| Compound | Space group | System | Theory | Result |
|---|---|---|---|---|
| CdNSbSi(112̄0) slab | P3m1 | film 9.8 angstroms in thickness | r²SCAN | mean distance to the nearest neighbour 2.030 Å; distance between the film's outermost nuclei 8.695 Å; shortest distance between two atoms 1.626 Å |
| CuNiPtZn | Pmm2 | - | PET-OMat-S (machine-learned potential) | volume 13.0 Å³ per atom |